{"compound": "LaSc5Al4", "space_group": "P4/mmm", "system": "(101) surface, 13.2 Å film", "method": "rev-vdW-DF2", "work function [eV]": 3.63}